Crystal; Symmetry; Method; Remark; DOS near EF (about ±0.4 eV) [states/eV per atom]
AgPt4Ca; F-43m; GGA-PBEsol; doubtful; 0.526